Computed values

Compound  Symmetry  System  Method  Remark  Result
TaVS5  #6  at 12 GPa  LDA  -  volume 15 Å³ per atom
W3GeSi5  #8  -2% equibiaxial strain in (010)  PET-OMat-S (machine-learned potential)  -  energy relative to the unstrained cell 18.82 meV/atom; mean in-plane stress, positive in tension -11.46 GPa
Li3Pb  #225  -  PBEsol  without LO-TO splitting  highest zone-center phonon 343 cm⁻¹
BaPbHf2O6  #25  -  PBEsol  -  formation energy -3.1 eV per atom
PbB2CGe  Ima2  at 9 GPa  PBE  -  density of states within about 0.2 eV of the Fermi level 0.152 states/eV per atom
Ta5CrC3N3  #44  -  PET-OMat-S (machine-learned potential)  without LO-TO splitting  highest zone-center phonon 754 cm⁻¹
MoCo2Si  #225  lattice fixed to that of CrCo2Si  vdW-DF-cx  -  magnetic moment 0.3 μB per atom
Al2PAs  #160  lattice fixed to that of Ga2PAs  PET-OMat-S+D3(BJ) (machine-learned potential)  -  bulk modulus 80 GPa